Calculated properties

Q: What does r²SCAN+rVV10 give for one Rh atom on free-standing graphene with a divacancy rebuilt as three pentagons and three heptagons (where it lands)?
A: The Bader charge of Rh is 0.35 e and the shortest Rh-C distance is 1.96 Å.

Task: estimate the r²SCAN+rVV10 result for an isolated slab with 6 metal-atom layers built from bulk ferroelectric Pca21 Hf0.5Zr0.5O2 in the (001) orientation (slab with 2 H2O taken up per side in a 26 Å² cell, c as the polar axis, Hf planes alternating with Zr planes, positive/negative faces defined as cut) (remark: not checked against measurements; the film left that phase as it relaxed, and what it became depends on the search).
Answer: spacing between cation layers 1 and 2 (counted from the polarization's positive face) 2.315 Å, spacing between cation layers 2 and 3 (counted from the polarization's positive face) 2.830 Å, spacing between cation layers 3 and 4 (counted from the polarization's positive face) 2.307 Å, spacing between cation layers 4 and 5 (counted from the polarization's positive face) 2.831 Å and spacing between cation layers 5 and 6 (counted from the polarization's positive face) 2.315 Å

Q: What does HSE06 ΔSCF on r²SCAN geometries give for a metal with a share of the trapped electrons at interstitial H (charge -1; with two electrons trapped on metals) in melt-quenched amorphous InGaZnO4 (quench rate 270 K/ps) (remark: not checked against measurements; a learned potential made the glass; without the cell's charged background, about 0.2 eV higher per unit of positive charge; some sites include a lasting rearrangement of the glass; most sites are probably less stable than at charge +1)?
A: The core-level Ga 2p binding-energy shift (relative to its element's mean in the defect-free film, mean over 8 sites where that is Ga) is -0.35 eV, the core-level Ga 2p binding-energy shift (relative to its element's mean in the defect-free film, lowest of 8 sites where that is Ga) is -0.77 eV and the core-level Ga 2p binding-energy shift (relative to its element's mean in the defect-free film, highest of 8 sites where that is Ga) is 0.05 eV.

Task: estimate the DD-r²SCAN result for the La-H pair (La_Hf–H_i) in monoclinic HfO2 in P2_1/c (M_tot = 1 μ_B at q = -1, M_tot = 0 μ_B at q = -2, metastable state at q = -1) (remark: one charge is never the lowest (negative U); such values missed their lab check).
Answer: relaxation energy (charge -1, from the geometry of charge -2) 1.67 eV, Huang Rhys factor (charge -1, from the geometry of charge -2) 61, effective phonon energy (charge -1, along the -1/-2 configuration coordinate) 24 meV, relaxation energy (charge -2, from the geometry of charge -1) 2.12 eV, Huang Rhys factor (charge -2, from the geometry of charge -1) 65 and effective phonon energy (charge -2, along the -1/-2 configuration coordinate) 30 meV